We ran the learned potential PET-MAD, at its own relaxed structure and not DFT's on Rh₂TiScGe₂ (space group Pnma) and found that its equilibrium volume predicted by a machine-learned interatomic potential is 15.84 A^3/atom, its MLIP formation energy (MLIP-relaxed structures) is -0.932 eV per atom and its energy relative to competing phases from a machine-learning potential at its own optimized geometries is 27 meV/atom.